Calculated properties

With r2SCAN+rVV10 with HSE06 band edges, we obtain for Fm$\bar{3}$m LaP(100) covered by Fm$\bar{3}$m PbSe(100) a hole barrier from the film into the substrate of 0.456 eV and an electron barrier from the substrate into the film of 0.692 eV.

With r2SCAN+rVV10 with HSE06 band edges, we obtain for P-3m1 SnSe2(0001) on Pa-3 MgSe2(110), fit 2 a hole barrier from the film into the substrate of -0.190 eV and an electron barrier from the substrate into the film of -1.59 eV.

With r2SCAN+rVV10 with HSE06 band edges, we obtain for F$\bar{4}$3m AlSb(100) covered by Fm$\bar{3}$m LiI(100), coincidence cell 2 a hole barrier from the film into the substrate of -2.54 eV and an electron barrier from the substrate into the film of 0.865 eV.

Calculations on P2$_1$ Te$_2$O$_5$(100) covered by P6$_3$mc CdS(10$\bar{1}$0) with r2SCAN+rVV10 with HSE06 band edges yield a hole barrier from the film into the substrate of 1.23 eV and an electron barrier from the substrate into the film of 0.0851 eV.

With r2SCAN+rVV10 with HSE06 band edges, we obtain for F-43m ZnTe(110) on R-3m CuCrO2(1-102), fit 2 a hole barrier from the film into the substrate of 0.762 eV and an electron barrier from the substrate into the film of -0.465 eV.

With r2SCAN+rVV10 with HSE06 band edges, we obtain for Fm-3m BaO(100) on R-3m CaCN2(01-12) a hole barrier from the film into the substrate of 0.714 eV and an electron barrier from the substrate into the film of -0.914 eV.

Calculations on P$\bar{4}$m2 Si$_3$Ge(112) [diamond structure (110)] covered by F$\bar{4}$3m GaN(110) with r2SCAN+rVV10 with HSE06 band edges yield a hole barrier from the film into the substrate of -2.16 eV and an electron barrier from the substrate into the film of 0.0152 eV.

Calculations on P42/nmc ZrO2(001) on R-3 SbI3(10-11), fit 2 with r2SCAN+rVV10 with HSE06 band edges yield a hole barrier from the film into the substrate of -2.32 eV and an electron barrier from the substrate into the film of 1.18 eV.

With r2SCAN+rVV10 with HSE06 band edges, we obtain for I$\bar{4}$2d CuInS$_2$(110) covered by F$\bar{4}$3m GaP(110) a hole barrier from the film into the substrate of 0.0502 eV and an electron barrier from the substrate into the film of 1.07 eV.

Calculations on R$\bar{3}$m GaGeTe(0001) covered by P6$_3$/mmc InSe(0001) with r2SCAN+rVV10 with HSE06 band edges yield a hole barrier from the film into the substrate of -0.931 eV and an electron barrier from the substrate into the film of -0.613 eV.

With r2SCAN+rVV10 with HSE06 band edges, we obtain for I4/mmm Na$_4$OI$_2$(001) covered by Cmc2$_1$ Ag$_2$GeS$_3$(110) a hole barrier from the film into the substrate of 0.160 eV and an electron barrier from the substrate into the film of -1.94 eV.

With r2SCAN+rVV10 with HSE06 band edges, we obtain for Fd$\bar{3}$m Si(110) covered by Pnma SnS(100), coincidence cell 2 a hole barrier from the film into the substrate of -0.0747 eV and an electron barrier from the substrate into the film of 0.0383 eV.

Calculations on Pca2$_1$ ZrO$_2$(210) covered by Pnma NaMgF$_3$(010) with r2SCAN+rVV10 with HSE06 band edges yield a hole barrier from the film into the substrate of -2.63 eV and an electron barrier from the substrate into the film of 1.48 eV.

Calculations on R$\bar{3}$c LaAlO$_3$(11$\bar{2}$0) covered by C2/m Zn$_2$V$_2$O$_7$(021) with r2SCAN+rVV10 with HSE06 band edges yield a hole barrier from the film into the substrate of 0.198 eV and an electron barrier from the substrate into the film of -1.59 eV.

Calculations on F$\bar{4}$3m ZnSe(100) covered by P4$_2$/nmc ZrO$_2$(001) with r2SCAN+rVV10 with HSE06 band edges yield a hole barrier from the film into the substrate of -3.86 eV and an electron barrier from the substrate into the film of -0.507 eV.

With r2SCAN+rVV10 with HSE06 band edges, we obtain for Fm-3m KCl(100) on P21/c As2Se3(010), fit 2 a hole barrier from the film into the substrate of -1.78 eV and an electron barrier from the substrate into the film of 2.85 eV.

With r2SCAN+rVV10 with HSE06 band edges, we obtain for Cmc2$_1$ Ag$_2$GeS$_3$(010) covered by Pnma Ca$_3$AsN(110) a hole barrier from the film into the substrate of 1.62 eV and an electron barrier from the substrate into the film of 1.63 eV.

Calculations on P2$_1$/c LaVO$_4$(001) covered by C222$_1$ Y$_3$TaO$_7$(110) with r2SCAN+rVV10 with HSE06 band edges yield a hole barrier from the film into the substrate of 0.544 eV and an electron barrier from the substrate into the film of 0.491 eV.

Calculations on P4$_2$/mnm MgF$_2$(110) covered by Fm$\bar{3}$m LiF(100) with r2SCAN+rVV10 with HSE06 band edges yield a hole barrier from the film into the substrate of -0.163 eV and an electron barrier from the substrate into the film of 2.05 eV.

With r2SCAN+rVV10 with HSE06 band edges, we obtain for Fm-3m LiF(100) on Fm-3m HgF2(100) a hole barrier from the film into the substrate of -0.762 eV and an electron barrier from the substrate into the film of 8.60 eV.

Calculations on Pm$\bar{3}$m CsPbF$_3$(100) covered by Fm$\bar{3}$m SrO(100) with r2SCAN+rVV10 with HSE06 band edges yield a hole barrier from the film into the substrate of 0.0977 eV and an electron barrier from the substrate into the film of 2.11 eV.

With r2SCAN+rVV10 with HSE06 band edges, we obtain for Fm$\bar{3}$m CaS(100) covered by Fm$\bar{3}$m BaO(100), coincidence cell 2 a hole barrier from the film into the substrate of 0.168 eV and an electron barrier from the substrate into the film of -0.000613 eV.

With r2SCAN+rVV10 with HSE06 band edges, we obtain for F-43m CdS(110) on P4mm BaTiO3(110), fit 2 a hole barrier from the film into the substrate of 1.28 eV and an electron barrier from the substrate into the film of 0.103 eV.

With r2SCAN+rVV10 with HSE06 band edges, we obtain for Fm$\bar{3}$m CaO(100) covered by Pnma CaTiO$_3$(010) a hole barrier from the film into the substrate of -0.144 eV and an electron barrier from the substrate into the film of -1.53 eV.